Simulation summary

Task: estimate the DFT (LDA) result for Hf on the Ta site (Hf_Ta) in ReTa (Cmmm, No. 65) (1 of 16 replaced).
Answer: substitutional energy 0.04 eV

Task: estimate the DFT-r2SCAN result for a sheet of 2H-WSSe (P63mc) (4 layers) (remark: doubtful).
Answer: conduction band minimum below the vacuum level 5.81 eV